the gas-phase dissociative ionization e⁻ + AlCl2(dmp) → AlCl2 + dmp⁺ (rearranged) + 2 e⁻, dmp: 3-dimethylaminopropyl by PBE0-D3(BJ)//ωB97X-D3(BJ) (remark: not checked against measurements) => 0 K thermochemical limit for the reaction 9.63 eV